Compound	Symmetry	System	Method	Remark	Principal ⁵⁷Fe hyperfine value (smallest in size) [MHz]	Principal ⁵⁷Fe hyperfine value (middle in size) [MHz]	Principal ⁵⁷Fe hyperfine value (largest in size) [MHz]	Core-polarization part of the isotropic ⁵⁷Fe hyperfine coupling [MHz]
hexagonal La₂O₃	-	iron atom occupying a lanthanum lattice site (Fe_La), charge +2, spin 7/2, about Cs symmetry, nucleus: Fe with 4 O at 1.91 Å, part of the defect and with the most spin	hybrid DFT (HSE06)	transition-metal guests' couplings missed their lab check; the orbital term is left out, and may be large	-12.7	-12.8	-12.8	-20.2
wurtzite GaN	P6₃mc	complex of a phosphorus atom occupying a nitrogen lattice site and an iron atom occupying a gallium lattice site (P_N–Fe_Ga), charge -1, spin 2, about Cs symmetry, nucleus: Fe with 3 N at 1.99 to 2.07 Å and 1 P at 2.25 Å, part of the defect and with the most spin	hybrid DFT (HSE06)	transition-metal guests' couplings missed their lab check; the orbital term is left out, and may be large	-1.06	-16.6	-18.8	-28.5
monoclinic Ga₂O₃	-	complex of an iron atom occupying a gallium lattice site and a chlorine atom occupying an oxygen lattice site (Fe_Ga–Cl_O), charge +1, spin 5/2, on the O site with 3 Ga at a mean 1.91 Å and the Ga site with 6 O at a mean 2.00 Å, about C1 symmetry, nucleus: Fe with 5 O at 1.93 to 2.13 Å and 1 Cl at 2.40 Å, part of the defect and with the most spin	hybrid DFT (HSE06)	transition-metal guests' couplings missed their lab check; the orbital term is left out, and may be large	-20.2	-20.4	-20.5	-29.6